Calculated properties

Crystal & Space group & Theory & Bulk modulus [GPa] \\
\hline
Li$_{5}$Pt & P$\bar{6}$2m, hexagonal & HSE06 hybrid DFT & 32 \\